Computed values

At the GGA-PBEsol level, Sc3Ir2Ga4(001) [C2/m] (13.9 Å thick) shows a density of states N(E) averaged over approximately E_F ± 0.2 eV of 0.577 states/eV per atom.
At the GGA-PBEsol level, Ag2Sn(100) [I4/mmm] (3.6 Å thick) (remark: doubtful) shows a density of states N(E) averaged over approximately E_F ± 0.2 eV of 0.578 states/eV per atom.
According to r²SCAN, HgSn3SbP(010) [P21/m] (7.9 Å thick) has a density of states N(E) averaged over approximately E_F ± 0.2 eV of 0.351 states/eV per atom.
At the rMS-RPBEl level, HgSb2 [I41/amd] (remark: doubtful) shows a density of states N(E) averaged over approximately E_F ± 0.2 eV of 0.394 states/eV per atom.
According to OFR2, IrPdSi2(110) [P21/m] (8.8 Å thick) has a density of states N(E) averaged over approximately E_F ± 0.2 eV of 0.434 states/eV per atom.
At the GGA-PBEsol level, the (100) surface of Nb5Bi [Cmmm] (9.2 Å film) shows a density of states N(E) averaged over approximately E_F ± 0.2 eV of 0.924 states/eV per atom.
At the r²SCAN level, Hf3ZrC4(110) [P4/mmm] (6.9 Å thick) shows a density of states N(E) averaged over approximately E_F ± 0.2 eV of 0.160 states/eV per atom.
At the HISS+SOC level, TaRh [P4/mmm] shows a density of states N(E) averaged over approximately E_F ± 0.2 eV of 0.619 states/eV per atom and a mean carrier speed at the Fermi energy of 7.236 10⁵ m/s.
According to GGA-PBEsol, AgAl3 [P4/nmm] has a density of states N(E) averaged over approximately E_F ± 0.2 eV of 0.349 states/eV per atom.
According to GGA-PBEsol, Ti5Te(100) [Cmmm] (6.0 Å thick) has a density of states N(E) averaged over approximately E_F ± 0.2 eV of 1.426 states/eV per atom.
At the r²SCAN level, Co2NiCu [I-4m2] shows a density of states N(E) averaged over approximately E_F ± 0.2 eV of 0.828 states/eV per atom, a mean carrier speed at the Fermi energy of 2.952 10⁵ m/s, a degree of spin polarisation around E_F of -69.44 % and a largest local magnetic moment (spin contribution) of 1.992 μ_B.
At the HSE level, Sc4Pd2AuIn [R-3m] shows a density of states N(E) averaged over approximately E_F ± 0.2 eV of 0.529 states/eV per atom.
According to GGA-PBEsol, CaAuGa(001) [C2/m] (10.7 Å thick) has a density of states N(E) averaged over approximately E_F ± 0.2 eV of 0.420 states/eV per atom.
At the r2SCAN+SOC level, YScInAl [F-43m] shows a density of states N(E) averaged over approximately E_F ± 0.2 eV of 0.429 states/eV per atom.
According to DFT-LDA, CsCl-type TmCd [Pm-3m] has a density of states N(E) averaged over approximately E_F ± 0.2 eV of 3.944 states/eV per atom, a mean carrier speed at the Fermi energy of 0.950 10⁵ m/s, a degree of spin polarisation around E_F of -85.03 % and a largest local magnetic moment (spin contribution) of 1.347 μ_B.
According to r²SCAN, Fr2WOCl5(100) [I4mm] (14.3 Å thick) has a density of states N(E) averaged over approximately E_F ± 0.2 eV of 0.538 states/eV per atom.
At the r²SCAN level, the (010) surface of CuNi3Sn2Sb [Cm] (9.9 Å film) shows a density of states N(E) averaged over approximately E_F ± 0.2 eV of 0.612 states/eV per atom.
According to r²SCAN, MgLa3Y2 [P4/mmm] has a density of states N(E) averaged over approximately E_F ± 0.2 eV of 1.327 states/eV per atom.
According to r²SCAN, RuCrP2(110) [Pmc21] (8.1 Å thick) has a density of states N(E) averaged over approximately E_F ± 0.2 eV of 0.459 states/eV per atom, a degree of spin polarisation around E_F of 15.47 % and a largest local magnetic moment (spin contribution) of 2.868 μ_B.
According to r2SCAN+SOC, Sr2CaAu(010) [Pnma] (20.6 Å thick) has a density of states N(E) averaged over approximately E_F ± 0.2 eV of 0.882 states/eV per atom.
At the optB86b-vdW level, the (001) surface of YZr2N3 [I4/mmm] (7.0 Å film) shows a density of states N(E) averaged over approximately E_F ± 0.2 eV of 0.239 states/eV per atom.
At the MVS level, Ag2In2Sn [P4/mbm] (remark: doubtful) shows a density of states N(E) averaged over approximately E_F ± 0.2 eV of 0.417 states/eV per atom.
At the GGA-PBEsol level, corundum-type vanadium sesquioxide [R-3c] shows a density of states N(E) averaged over approximately E_F ± 0.2 eV of 0.305 states/eV per atom, a degree of spin polarisation around E_F of 22.89 % and a largest local magnetic moment (spin contribution) of 0.863 μ_B. In experiments on it, the ordered moment is 1.2 μB (for V).
At the DFT-LDA level, the (110) surface of NbMo2 [I4/mmm] (13.4 Å film) shows a density of states N(E) averaged over approximately E_F ± 0.2 eV of 0.680 states/eV per atom.